Compound, Symmetry, System, Functional, Remark, Result
LiC, #71, "P_{C}, 1 in 16", r2SCAN, -, calculated widest gap near the Fermi level 2.575 eV; calculated gap between filled and empty levels 0.000 eV
Heusler TiCo2Sn, Fm-3m, "neutral Sn-on-Co antisite, 32-atom cell", r²SCAN+rVV10, -, density of states within about 0.4 eV of the Fermi level 0.204 states/eV per atom; spin polarisation near the Fermi level 74.36 %; net spin moment of the cell 17 μB; largest spin moment on one atom 1.280 μB
(010)-oriented Hf4ZrN5 surface, #71, 9.1 Å film, r2SCAN, -, density of states within about 0.2 eV of the Fermi level 0.410 states/eV per atom
PtZnSn2, #164, -, PBE, -, bulk modulus 71 GPa
HfZrN2, #187, "C_{N} (next to 6 Hf), 5.56% C", PBE, -, lattice constant a 3.175 Å; lattice constant c 16.43 Å; mean distance from the doped site to its 6 nearest neighbours 2.275 Å; change in volume per atom 0.395 %
(11-20)-oriented CoNiCu surface, #156, 3.8 Å film, PBE, -, mean distance to the nearest neighbour 2.370 Å; distance between the film's outermost nuclei 2.502 Å; shortest distance between two atoms 2.195 Å
(001)-oriented SnS2 surface, #227, 7.9 Å film, PW91, doubtful: it includes the strain energy of another functional's geometry, surface energy 0.29 J/m2
(10-10)-oriented HfOs2 surface, #194, 9.0 Å film, r2SCAN, -, work function 4.17 eV